- B2 C1 Rh2 Y1 in I4/mmm, No. 139, r2SCAN-relaxed structure: LAK average carrier speed at the Fermi level 6.10 ×10⁵ m/s
- monoclinic zirconium oxide, osmium substitutional on zirconium, total magnetic moment 0 μB for q = -2 and 1 μB for q = -3, metastable configuration at q = -2: r2SCAN (remark: a lower electronic state was found; one charge is never the lowest (negative U); the host also self-traps holes; such values missed their lab check) PL band width W(0 K) for hole capture by the -3 state 0.47 eV